DFT results

Task: estimate the PBEsol result for Ba2AgO2F (space group R-3m, No. 166) (remark: without LO-TO splitting).
Answer: highest optical phonon frequency at Γ 546 cm^-1

Q: What does LDA give for RbK2OCl (space group P4/mbm, No. 127)?
A: The formation energy from the elements is -1.6 eV/atom.